First-principles data

Task: estimate the r²SCAN result for Ir3Ru3Nb2 (Pmmm, no. 47).
Answer: worst-axis ρ0λ 9.47 ×10⁻¹⁶ Ω m²

Q: What does r²SCAN give for SrLaCo2Si2 (P4mm)?
A: The worst-axis ρ0λ is 36.8 ×10⁻¹⁶ Ω m².

Task: estimate the r²SCAN result for Ca2ZnAl7 (P-4m2).
Answer: worst-axis ρ0λ 73.4 ×10⁻¹⁶ Ω m²

Task: estimate the r²SCAN result for Y2Cu3Sn6 (I4mm).
Answer: worst-axis ρ0λ 36.0 ×10⁻¹⁶ Ω m²

Q: What does r²SCAN give for BiMg3N (C2/m, no. 12)?
A: The worst-axis ρ0λ is 98.1 ×10⁻¹⁶ Ω m².

Q: What does r²SCAN give for U3Si2C2 (I4/mmm)?
A: The worst-axis ρ0λ is 57.3 ×10⁻¹⁶ Ω m² and the current spin polarisation P is -28 %.

Q: What does r2SCAN+rVV10 give for K9O2Br3F (P-3m1, no. 164)?
A: The worst-axis ρ0λ is 98.3 ×10⁻¹⁶ Ω m².

Q: What does r²SCAN give for GaZn4Sr5 (P4/mmm, no. 123)?
A: The worst-axis ρ0λ is 23.4 ×10⁻¹⁶ Ω m².

Q: What does r²SCAN give for Mg7Ag2Zn2 (Imm2)?
A: The worst-axis ρ0λ is 12.9 ×10⁻¹⁶ Ω m².

Q: What does r²SCAN give for GaInRh (P-62m, no. 189)?
A: The worst-axis ρ0λ is 19.5 ×10⁻¹⁶ Ω m².

Q: What does r²SCAN give for Ni2La3Si2N3 (I4/mmm, no. 139)?
A: The worst-axis ρ0λ is 78.8 ×10⁻¹⁶ Ω m².

Task: estimate the r²SCAN result for RhV3 (Cmcm, no. 63).
Answer: worst-axis ρ0λ 14.4 ×10⁻¹⁶ Ω m²

Task: estimate the r²SCAN result for Pt2Si (P-62m, no. 189).
Answer: worst-axis ρ0λ 27.3 ×10⁻¹⁶ Ω m²

Q: What does r²SCAN give for SnPt2Mg6 (Immm, no. 71)?
A: The worst-axis ρ0λ is 22.9 ×10⁻¹⁶ Ω m².

Q: What does r²SCAN give for Al7Ag2CaSr2 (R-3m, no. 166)?
A: The worst-axis ρ0λ is 22.2 ×10⁻¹⁶ Ω m².

Q: What does r²SCAN give for HfZr3Mo8 (R3m)?
A: The worst-axis ρ0λ is 14.1 ×10⁻¹⁶ Ω m².

Task: estimate the r²SCAN result for CuPt6Nb (P4/mmm, no. 123).
Answer: worst-axis ρ0λ 13.1 ×10⁻¹⁶ Ω m²

Task: estimate the r²SCAN result for IrSc3Y3Ge2 (Amm2, no. 38).
Answer: worst-axis ρ0λ 184 ×10⁻¹⁶ Ω m²

Task: estimate the r²SCAN result for Ti2MnNiPt2Ga2 (P-4m2).
Answer: worst-axis ρ0λ 33.9 ×10⁻¹⁶ Ω m² and current spin polarisation P 0.0 %

Task: estimate the r²SCAN result for NiSrGe2Si (I4mm, no. 107).
Answer: worst-axis ρ0λ 18.6 ×10⁻¹⁶ Ω m²

Q: What does r²SCAN give for InCoHf (Cmcm, no. 63)?
A: The worst-axis ρ0λ is 39.7 ×10⁻¹⁶ Ω m².

Task: estimate the r²SCAN result for Sr3Ge5 (P-62m, no. 189).
Answer: worst-axis ρ0λ 39.4 ×10⁻¹⁶ Ω m²

Q: What does r²SCAN give for Cu2Sc7Se2 (Imm2, no. 44)?
A: The worst-axis ρ0λ is 90.5 ×10⁻¹⁶ Ω m² and the current spin polarisation P is 18 %.

Q: What does r²SCAN give for Be17Hf2 (P6_3/mmc, no. 194)?
A: The worst-axis ρ0λ is 22.7 ×10⁻¹⁶ Ω m².

Q: What does r²SCAN give for Ga2ZnRuSr (P4/mmm, no. 123)?
A: The worst-axis ρ0λ is 34.7 ×10⁻¹⁶ Ω m².

Task: estimate the r²SCAN result for V2LiB6 (P6/mmm, no. 191).
Answer: worst-axis ρ0λ 23.0 ×10⁻¹⁶ Ω m²

Q: What does r²SCAN give for Cu5PtPd6 (P2/m, no. 10)?
A: The worst-axis ρ0λ is 18.4 ×10⁻¹⁶ Ω m².

Q: What does r²SCAN give for BiAuAs2 (C2/m, no. 12)?
A: The worst-axis ρ0λ is 19.1 ×10⁻¹⁶ Ω m².

Q: What does r²SCAN give for Al2PdLa (Cmcm, no. 63)?
A: The worst-axis ρ0λ is 24.7 ×10⁻¹⁶ Ω m².

Q: What does r²SCAN give for In2Pd7Ba3 (R-3m, no. 166)?
A: The worst-axis ρ0λ is 32.1 ×10⁻¹⁶ Ω m².

Q: What does r²SCAN give for IrTi3Hf2 (P6_3/mmc, no. 194)?
A: The worst-axis ρ0λ is 18.4 ×10⁻¹⁶ Ω m² and the current spin polarisation P is -42 %.

Task: estimate the r²SCAN result for In3Ag2RhLa3 (P-62m, no. 189).
Answer: worst-axis ρ0λ 20.6 ×10⁻¹⁶ Ω m²